Computed values

Q: What does r2SCAN give for an interstitial O atom close to the interface of a-Al₂O₃ with bixbyite-type In₂O₃(001) (0.0 Å into the amorphous Al2O3 from interface 2, bonded to 2 Al + 1 O at charge +2, bonded to 4 In at charge -2) (remark: one site in one model; one charge is only metastable; the glass itself may hold the carrier; the same calculation in HSE06 missed its lab check)?
A: The (+1/0) charge-transition level measured from the valence-band top of bixbyite In₂O₃ is 0.52 eV.